When a surface Hf atom (bonded to 4 F and 4 O; 2.2 Å below the adsorbate-free surface's top heavy atom; one of 2 alike) beside intact adsorbed TiCl4 on fluorinated m-HfO2(-111) at a coverage of 18.3 F atoms nm⁻² (adsorption density 0.76 nm⁻²) is calculated with r2SCAN+rVV10 (remark: the surface is metastable, as it has a lower form; partly dissociated, with a bond stretched by over 18%; a bond of the surface opens), the distance from Hf to its nearest bonded F neighbour is 1.91 Å, the longest Hf-F bond distance is 2.24 Å, the distance from Hf to its nearest bonded O neighbour is 2.10 Å and the longest Hf-O bond distance is 2.29 Å.